clean NiSi(010) surface (indexed in Pnma with b as the shortest axis), Cl atom (bonded to Ti) of intact adsorbed TiCl4, coverage = 0.89/nm2 by RPBE ΔSCF on r2SCAN+rVV10 geometries (remark: its lab check passed, but had no case like this; the thin slab distorts; the surface is metastable, as it has a lower form; may be in another magnetic state; at best metastable, as a reacted form is lower) → chlorine 2p3/2 electron binding energy below the Fermi level after calibration against a single experimental peak 198.23 eV
cyclo[C(CH2CH3)(SiCl2)CHCHCHCH] on Si-terminated IrSi(011) (axes b < a < c) by r2SCAN+rVV10//rev-vdW-DF2 (remark: the same calculation in rev-vdW-DF2 missed its lab check) → energy of formation from CH4(g), SiH4(g), HCl(g) and H2(g) 2.80 eV